Calculated properties

Compound	Space group	Case	Functional	Remark	Result
tetragonal La3SnO2	I4/mmm	C_i⁰, 30-atom supercell, referenced to the pure elements	r2SCAN meta-GGA	-	formation energy 1.41 eV
monoclinic PbGeSe3	P2/m	-	r²SCAN+rVV10	-	density of states within about 0.4 eV of the Fermi energy 0.444 states/eV per atom
orthorhombic Ba2HfOS3	Immm	-	HSE06 hybrid DFT	-	computed minimum direct band gap 2.619 eV
Sr8AsP5	I-4	-	HSE03	-	density of states within about 0.4 eV of the Fermi energy 0.782 states/eV per atom
kesterite Ag2ZnGeSe4	-	Cl_Se, site fraction 1/16	r²SCAN+rVV10	doubtful: it includes the strain energy of another functional's geometry	ΔE_sub 0.04 eV
(100) tetragonal YCu2Si2 surface	I4/mmm	5.9 Å thick layer	PET-OMAD-S (machine-learned potential)	-	surface energy per unit area 1.68 J m-2
(100) orthorhombic LaPtGa2Al surface	Imm2	17.0 Å thick layer	rev-vdW-DF2	-	density of states within about 0.2 eV of the Fermi energy 0.572 states/eV per atom
(100) tetragonal Rb2CuAuCl6 surface	I4/mmm	3.5 Å thick layer	DFT (PBEsol)	-	conduction band minimum below the vacuum level 5.11 eV
WMoCr	P3m1	(11-20) surface, 6.5 Å film	DFT (PBEsol)	-	surface energy per unit area 3.41 J m-2
monoclinic digallium triselenide	C2/m	isolated sheet, thickness 1 layer	HISS	-	ionization potential (IP) 5.95 eV
monoclinic Hg3SSe2	Cc	-	DFT (PBEsol)	-	formation energy -0.20 eV per atom
AuCoO2	R-3m	(11-20) surface, 4.3 Å film	HSE06 hybrid DFT	-	conduction band minimum below the vacuum level 4.30 eV
(100) tetragonal nickel(II) telluride surface	I4/m	4.5 Å thick layer	r2SCAN meta-GGA	-	density of states within about 0.2 eV of the Fermi energy 0.895 states/eV per atom
trigonal TaVN	P3m1	v_N⁰, simulation box of 27 atoms	OFR2	-	density of states within about 0.4 eV of the Fermi energy 0.624 states/eV per atom
rhombohedral Na3HgF6	R3	In_Hg, site fraction 1/4	DFT (PBEsol)	-	ΔE_sub -6.00 eV
cubic WCrMn4	F-43m	-	HSE06 hybrid DFT	-	density of states within about 0.4 eV of the Fermi energy 0.887 states/eV per atom
(100) orthorhombic TaNb2Ru5 surface	Pbam	5.4 Å thick layer	r²SCAN+SOC	doubtful: it includes the strain energy of another functional's geometry	surface energy per unit area 2.94 J m-2
tetragonal ZrCo2P2	I4/mmm	-	DFT (PBEsol)	-	density of states within about 0.2 eV of the Fermi energy 0.478 states/eV per atom; spin polarisation of the electronic states near the Fermi level 1.34 %; Hill-averaged shear modulus GH 111.8 GPa; Young's modulus E in the Hill approximation 285.9 GPa; elastic constant C11 372.4 GPa; elastic constant C12 105.7 GPa
triclinic H8CdCuO4Cl4	P-1	V_H⁰ (site 3 of 4), 36-atom supercell, referenced to the pure elements	SOGGA11	doubtful: it includes the strain energy of another functional's geometry	formation energy 1.94 eV
Sn5PbSiO8	P-4m2	middle pair	TM	doubtful: it includes the strain energy of another functional's geometry	pair interaction energy E_int (negative values indicate attraction) 0.039 eV
orthorhombic Hf2TaGe6	C222	V_Ge⁰ (next to 5 Ge, 4 Hf and 1 Ta), simulation box of 36 atoms	r2SCAN meta-GGA	-	average displacement of first-nearest-neighbor atoms away from the defect site -0.021 angstrom; largest host-atom relaxation distance 0.261 angstrom
cubic KRbU2O6	Fm-3m	-	LDA+U	-	largest single-site spin moment (m_max) 0.851 μ_B
orthorhombic Au6Ag5Ge	Immm	-	r2SCAN meta-GGA	-	a-axis length 4.139 angstrom; unit cell dimension b 8.167 angstrom; unit cell dimension c 12.38 angstrom; mass density 14.23 g/cm^3; average nearest-neighbor distance 2.881 angstrom; minimum interatomic distance 2.874 angstrom
cubic La4Sn3	I-43d	C_i⁰, 28-atom simulation cell, Sn-rich chemical potentials	DFT-LDA	doubtful: it includes the strain energy of another functional's geometry	formation energy 1.93 eV
(110) tetragonal Y4ScSe4 surface	I4/m	18.5 Å thick layer	HSE06 hybrid DFT	doubtful: it includes the strain energy of another functional's geometry	surface energy per unit area 0.75 J m-2
rhombohedral Ti5Al2N3	R-3m	-	r2SCAN meta-GGA	-	a-axis length 2.978 angstrom; unit cell dimension c 48.20 angstrom
orthorhombic BaZnGa	Pnma	Ga_Zn⁰, 24-atom supercell, referenced to the pure elements	SevenNet-l3i5 (machine-learned potential)	-	formation energy -0.34 eV
HfTa2Nb2	R-3m	(11-20) surface, 11.7 Å film	BEEF-vdW	-	E_vac − EF 4.71 eV
tetragonal Cu2GaAlSe4	I-42m	-	r2SCAN meta-GGA	-	a-axis length 5.544 angstrom; unit cell dimension c 11.29 angstrom
monoclinic Cs2Cu2CrTe4	C2/m	-	HSE06 hybrid DFT	-	density of states within about 0.4 eV of the Fermi energy 0.276 states/eV per atom; spin polarisation of the electronic states near the Fermi level 13.19 %; largest single-site spin moment (m_max) 3.469 μ_B
stannite CZGS	-	vanadium dopant on a Ge site, site fraction 1/4	SevenNet-l3i5 (machine-learned potential)	-	ΔE_sub -0.79 eV
(100) tetragonal LaIrPdGa2 surface	P4/nmm	4.3 Å thick layer	r2SCAN meta-GGA	-	surface energy per unit area 1.10 J m-2